First-principles data

According to PET-MAD-S 1.6 (machine-learned potential), CuCa2O3 [Immm, no. 71] (under uniaxial strain of +0.5% in the [001] direction) has an energy difference ΔE with respect to the unstrained lattice of 0.200 meV/atom and a uniaxial stress (+ tensile, − compressive) of 1.034 GPa.

At the DFT (PBEsol) level, Al4CO4 [Cmc21] (+2.25% uniaxial strain along [001]) shows an energy difference ΔE with respect to the unstrained lattice of 3.010 meV/atom and a uniaxial stress (+ tensile, − compressive) of 3.505 GPa.

At the r2SCAN meta-GGA level, Ba5P4 [Cmce, no. 64] (+1.5% (001) biaxial strain) shows an energy difference ΔE with respect to the unstrained lattice of 3.594 meV/atom and a mean in-plane stress σ_∥ (positive = tensile) of 1.142 GPa.

According to vdW-DF, LaSr2NaSe4 [P2/m, no. 10] ((001) in-plane biaxial strain of -1.5%, no out-of-plane cell relaxation) has an energy difference ΔE with respect to the unstrained lattice of 4.043 meV/atom and a mean in-plane stress σ_∥ (positive = tensile) of -1.433 GPa.

At the DFT-LDA level, BiNi6V [P4/mmm, no. 123] (-1% (001) biaxial strain) shows an energy difference ΔE with respect to the unstrained lattice of 1.912 meV/atom and a mean in-plane stress σ_∥ (positive = tensile) of -2.769 GPa.

According to PET-OMat-S (machine-learned potential), chalcopyrite-type ZnSiP2 (under uniaxial strain of -3% in the [110] direction) has an energy difference ΔE with respect to the unstrained lattice of 8.352 meV/atom and a uniaxial stress (+ tensile, − compressive) of -4.640 GPa.

At the mBEEF level, wurtzite BeSe (+3% (11-20) biaxial strain) shows an energy difference ΔE with respect to the unstrained lattice of 17.07 meV/atom and a mean in-plane stress σ_∥ (positive = tensile) of 5.196 GPa.

At the PET-OMat-S (machine-learned potential) level, InGaB2N4 [I-42m] (+0.8% uniaxial strain along [001]) shows an energy difference ΔE with respect to the unstrained lattice of 0.571 meV/atom and a uniaxial stress (+ tensile, − compressive) of 2.556 GPa.

At the PET-OMAD-S+D3(BJ) (machine-learned potential) level, Cu4K4SeS3 [Imm2, no. 44] (-1.2% (010) biaxial strain) shows an energy difference ΔE with respect to the unstrained lattice of 3.095 meV/atom and a mean in-plane stress σ_∥ (positive = tensile) of -2.079 GPa.

According to rev-vdW-DF2, 2H-WSe2 (+6.75% shear deformation between [1-100] and [11-20]) has an energy difference ΔE with respect to the unstrained lattice of 22.45 meV/atom and a shear stress of 5.089 GPa.

According to r2SCAN meta-GGA, Ruddlesden–Popper Ti2Sr3O7 (+1.6% (001) biaxial strain) has an energy difference ΔE with respect to the unstrained lattice of 6.097 meV/atom and a mean in-plane stress σ_∥ (positive = tensile) of 4.572 GPa.

At the GFN1-xTB (tight binding) level, GeSi2 [I-4m2] (+1.2% uniaxial strain along [001]) shows an energy difference ΔE with respect to the unstrained lattice of 0.836 meV/atom and a uniaxial stress (+ tensile, − compressive) of 0.988 GPa.

According to PET-OMAD-S (machine-learned potential), TiNbRu2 [P4/mmm] (+1.2% shear strain between [100] and [001]) has an energy difference ΔE with respect to the unstrained lattice of 0.518 meV/atom and a shear stress of 0.932 GPa.

At the PET-MAD-S 1.6 (machine-learned potential) level, Zn4CdSeTe4 [R3m, no. 160] ((10-10) in-plane biaxial strain of +2.4%, no out-of-plane cell relaxation) shows an energy difference ΔE with respect to the unstrained lattice of 10.76 meV/atom and a mean in-plane stress σ_∥ (positive = tensile) of 2.391 GPa.

At the DFT (PBEsol) level, GaBP2 [P3m1, no. 156] (-1.5% (0001) biaxial strain) shows an energy difference ΔE with respect to the unstrained lattice of 5.581 meV/atom and a mean in-plane stress σ_∥ (positive = tensile) of -3.967 GPa.

At the DFT (PBEsol) level, Zn2Cu4Si2Se5S3 [P1, no. 1] (+6.75% shear deformation between [001] and [100]) shows an energy difference ΔE with respect to the unstrained lattice of 7.643 meV/atom and a shear stress of 1.850 GPa.

At the CHGNet 0.3.0 (machine-learned potential) level, PtNi [R-3m, no. 166] (+1.5% (10-10) biaxial strain) shows an energy difference ΔE with respect to the unstrained lattice of 3.316 meV/atom and a mean in-plane stress σ_∥ (positive = tensile) of 2.891 GPa.

At the MACE-MPA-0 (machine-learned potential) level, Zn2HgCdS4 [R3m, no. 160] (-4.5% strain along the [11-20] axis, no transverse cell relaxation) shows an energy difference ΔE with respect to the unstrained lattice of 13.68 meV/atom and a uniaxial stress (+ tensile, − compressive) of -4.293 GPa.

According to AM05, Ge3Si [R3m] (+2% biaxial strain in the (0001) plane, other dimensions held) has an energy difference ΔE with respect to the unstrained lattice of 9.913 meV/atom and a mean in-plane stress σ_∥ (positive = tensile) of 3.387 GPa.

According to PET-OMat-S+D3(BJ) (machine-learned potential), MoW3S2Se6 [P3m1, no. 156] (+1.5% (0001) biaxial strain) has an energy difference ΔE with respect to the unstrained lattice of 6.129 meV/atom and a mean in-plane stress σ_∥ (positive = tensile) of 3.328 GPa.

At the DFT-LDA level, CaZn3SeTe3 [R3m] (+0.8% biaxial strain in the (0001) plane) shows an energy difference ΔE with respect to the unstrained lattice of 1.018 meV/atom and a mean in-plane stress σ_∥ (positive = tensile) of 0.699 GPa.

At the SevenNet-l3i5 (machine-learned potential) level, PtHfSr2O6 [C2/m, no. 12] (-1.5% (001) biaxial strain) shows an energy difference ΔE with respect to the unstrained lattice of 4.286 meV/atom and a mean in-plane stress σ_∥ (positive = tensile) of -3.466 GPa.

According to SOGGA, Sn3As2SeS5 [P1, no. 1] (+1% (010) biaxial strain) has an energy difference ΔE with respect to the unstrained lattice of 0.556 meV/atom and a mean in-plane stress σ_∥ (positive = tensile) of 0.379 GPa.

According to DFT (PBEsol), GaIn3P3As [Pm, no. 6] (-0.75% (001) biaxial strain) has an energy difference ΔE with respect to the unstrained lattice of 1.148 meV/atom and a mean in-plane stress σ_∥ (positive = tensile) of -1.001 GPa.